When a near-interface H interstitial at Al2O3 on In0.5Ga0.5As(110) (0.3 Å into the amorphous Al2O3 from interface 2, the lower (110) face of In0.5Ga0.5As against Al2O3, bonded to 1 As at charge +1, bonded to 1 As at charge -1, Fermi level at the VBM of In0.5Ga0.5As, against H2 molecules) is calculated with DFT (r2SCAN) (remark: one site in one model; includes a wider rearrangement of the stack; not checked against measurements), the ΔEf, charge state -1 is 0.96 eV.
When atomic H adsorbed on Ru/Si-terminated CsCl-type RuSi(110) precovered with 8.2 Cl per nm² (0.97 nm² cell) is calculated with rev-vdW-DF2 (remark: this method missed its lab check on clean surfaces; the surface itself rearranges; the layer rearranges into a lower form than its reference; the search may have missed a lower arrangement of the layer), the H2(g)-referenced formation energy is 0.09 eV and the ΔE_ads relative to the clean surface (positive = weaker adsorption) is 0.31 eV.
We ran r2SCAN+rVV10//rev-vdW-DF2 on Ni(CH3)Cl adsorbate on NiAl(100), Al-terminated (remark: the same calculation in rev-vdW-DF2 missed its lab check) and found that its formation energy relative to Ni(s), CH4(g), HCl(g) and H2(g) is -2.45 eV.
When H interstitial in amorphous In-W-O (In:W = 14:1) (mean over sites, Fermi level at the conduction band minimum, against ½H2) is calculated with DD-PBE0 (remark: a learned potential made the glass; not checked against measurements; single trapped electrons weren't searched, and may be lower in hybrids; some of its traps are shallow in r2SCAN, and may ionise in a larger cell), the ΔEf (charge -1) is 0.42 eV.
We ran HISS on a germanium monovacancy near the interface of HfO2 with the (001) face of germanium (0.5 Å into the Ge from interface 1, the upper (001) face of Ge against HfO2, at a site bonded to 2 Ge + 2 O, Fermi level at the VBM of Ge, against Ge) (remark: one site in one model; includes a wider rearrangement of the stack; not checked against measurements) and found that its ΔEf, charge state 0 is 0.20 eV and its ΔEf, charge state -1 is 1.09 eV.
We ran DFT (r2SCAN) on hydrogen interstitial near the interface between orthorhombic HfO2(100) and amorphous SiO2 (1.5 Å into the amorphous SiO2 from interface 2, bonded to 1 O at charge +1, bonded to 1 Hf + 1 Si at charge -1, Fermi level at the VBM of orthorhombic HfO2, against H2 molecules) (remark: one site in one model; its depth differs with its charge; not checked against measurements) and found that its ΔEf, charge state -1 is 3.80 eV.
When Ru* on Ru(10-15) in the presence of 11.8 preadsorbed O* per nm² (1.35 nm² cell) is calculated with RPBE//rev-vdW-DF2 (remark: the same calculation in rev-vdW-DF2 missed its lab check on clean surfaces; the layer rearranges into a higher form than its reference, and a lower one may exist; the search may have missed a lower arrangement of the layer), the E_form relative to bulk Ru is -0.14 eV and the ΔE_ads relative to the clean surface (positive = weaker adsorption) is -0.50 eV.
We ran optB88-vdW//rev-vdW-DF2 on Si-terminated IrSi(011) (axes b < a < c) with 19.1 Ir per nm² preadsorbed plus adsorbed atomic H (1.57 nm² cell) (remark: the same calculation in rev-vdW-DF2 missed its lab check on clean surfaces) and found that its H2(g)-referenced formation energy is -0.72 eV and its ΔE_ads relative to the clean surface (positive = weaker adsorption) is -0.43 eV.
When interstitial O near the interface of HfO2 on Si(001) (8.0 Å into the Si from interface 2, the lower (001) face of Si against HfO2, bonded to 2 Si at charge 0, Fermi level at the VBM of Si, against O2 molecules) is calculated with HISS (remark: one site in one model; not converged with the cell's size; not checked against measurements), the ΔEf, charge state 0 is -3.01 eV.
When O vacancy in the vicinity of the a-SiO2/a-La2O3 interface (0.1 Å into the amorphous SiO2 from interface 2, at a site bonded to 2 La + 1 Si, Fermi level at the VBM of amorphous La2O3, against O2 molecules) is calculated with hybrid DFT (HSE06) (remark: one site in one model; a nearby site is lower; a lower state of another sort isn't counted; includes a wider rearrangement of the stack; not converged with the cell's size; not checked against measurements), the ΔEf, charge state +2 is -1.13 eV.
We ran rev-vdW-DF2 on HCOO adsorbed on Mo(110) with a precoverage of 2.9 (CH3)3CN nm⁻² (1.75 nm² cell) (remark: this method missed its lab check on clean surfaces) and found that its formation energy (gas-phase references: H2O, CH4, H2) is 0.01 eV.
We ran hybrid DFT (HSE06) on an N vacancy near the interface of Si3N4 on Si(001) (2.3 Å into the amorphous Si3N4 from interface 2, at a site bonded to 3 Si, Fermi level at the VBM of Si, against N2 molecules) (remark: one site in one model; includes a wider rearrangement of the stack; the carrier is trapped on other atoms nearby; its rebonding leaves an atom further out short of a bond; not checked against measurements) and found that its ΔEf, charge state 0 is 3.54 eV.